Computed values

Q: What does PBEsol give for Ni3C (R-3c, no. 167) (+2% equibiaxial strain in (10-10))?
A: The volume is 10 Å³/atom.

Task: estimate the r2SCAN+D3(BJ) result for TaF4 (I4/mmm, no. 139) (-2% equibiaxial strain in (001)).
Answer: volume 12 Å³/atom